{"formula": "trigonal magnesium bromide (0001) contacted by tetragonal zirconium silicon sulfide (001)", "xc": "r²SCAN+rVV10 with HSE06 band edges", "remark": "this method failed a lab check: a barrier's change between two metals on one substrate", "electron barrier height [eV]": 2.35, "hole barrier height [eV]": 3.11}